First-principles data

r2SCAN meta-GGA gives an O vacancy with added H and NH2 near the interface of SiO2 on Si(001) (model 2) (at a depth of 0.8 Å in the Si from interface 1) (remark: one site in one model; a lower structure may be missing; not checked against measurements) a passivation reaction energy (negative = exothermic) with H2 and N2 molecules as reservoirs, EF at mid-gap of Si of -0.86 eV and a passivation reaction energy (negative if exothermic) from NH3 (Fermi level at mid-gap of Si) of 0.13 eV.